| crystal | space group | theory | calculated energy band gap [eV] |
|---|---|---|---|
| AuBeC2N3 | Pmmn | r2SCAN+rVV10 | 0.4 |